We ran r2SCAN on r2SCAN+rVV10 geometries on a surface W atom (bonded to 10 W, and to N of the adsorbate; 0.1 Å above the adsorbate-free surface's top heavy atom; one of 2 alike) beside the adsorbed product of the step NH3 → NH2* + H* (NH3 dissociates at a bond to H) on bare W(110) (coverage 0.88 per nm²) (remark: the product may have lower forms) and found that its Bader effective charge of tungsten in the ground state is 0.29 e and its Bader charge on core-ionised W, counting the hole's positive charge is -0.28 e.